Computed values

When Zr₄AuAs (space group P4/mcc, no. 124) is calculated with DFT (r2SCAN), the N(E_F) is 0.69 per eV per atom.

When HfZrAu (space group I4mm) is calculated with DFT (r2SCAN), the unscreened Drude plasma energy is 3.62 eV, the minimum unscreened plasma energy over polarizations is 3.18 eV, the lowest volume plasmon energy E_p is 13.48 eV, the opaque-surface solar absorptance α_sol is 43 %, the daylight transmittance of a 10 nm film is 20 % and the hyperbolic window width is 0.00 eV.

We ran DFT (r2SCAN) on YRuH₅ (space group Immm, no. 71) and found that its hull distance is 41 meV/atom, its cohesive energy is 3.59 eV/atom and its density is 5.37 g/cm3.

When ScWO₄ (space group Cmmm, no. 65) is calculated with r2SCAN+U, the computed minimum direct energy gap is 2.28 eV and the computed E_gap with SO coupling is 1.82 eV.